First-principles data

Within DFT-PBEsol, ordered Cd<sub>0.5</sub>Zn<sub>0.5</sub>Se<sub>0.5</sub>Te<sub>0.5</sub> (I2<sub>1</sub>2<sub>1</sub>2<sub>1</sub>, #24) (under 8 GPa) (remark: without LO-TO splitting) is found to have a top zone-centre optical mode of 255 cm⁻¹.
Within DFT-r2SCAN, MgPb2SnSe4 (C2/m) (at 3 GPa) (remark: without LO-TO splitting) is found to have a top zone-centre optical mode of 212 cm⁻¹.
Within PET-MAD-S 1.6 (machine-learned potential), AlSc<sub>2</sub>Zr (P4/mmm, #123) (remark: without LO-TO splitting) is found to have a top zone-centre optical mode of 280 cm⁻¹.
BeMgPbSnTe<sub>4</sub> (P2/m, #10) was studied in DFT-r2SCAN (remark: without LO-TO splitting), where its top zone-centre optical mode equals 212 cm⁻¹.
stannite Cu2CdSiTe4 (I-42m) (+1.5% biaxial strain in the (001) plane) was studied in DFT-r2SCAN (remark: without LO-TO splitting), where its top zone-centre optical mode equals 344 cm⁻¹.
AsKLiNa (R3m, #160) was studied in MACE-MPA-0 (machine-learned potential) (remark: without LO-TO splitting), where its top zone-centre optical mode equals 293 cm⁻¹.
Within PET-MAD-S 1.6 (machine-learned potential), Zr4N3 (R-3m) (remark: without LO-TO splitting) is found to have a top zone-centre optical mode of 473 cm⁻¹.
Within DFT-HSE06, Ba<sub>2</sub>LaNbO<sub>6</sub> (C2/m, #12) (-2% uniaxial deformation along [100]) (remark: without LO-TO splitting) is found to have a top zone-centre optical mode of 783 cm⁻¹.